Q: What does hybrid DFT (HSE06) give for AuCd-type MoIr (+2% (001) biaxial strain, out-of-plane dimension fixed) (remark: doubtful: differences from other cells or methods may come from unequal k-meshes, smearings or other settings; without LO-TO splitting)?
A: The top zone-centre optical mode is 208 cm^-1.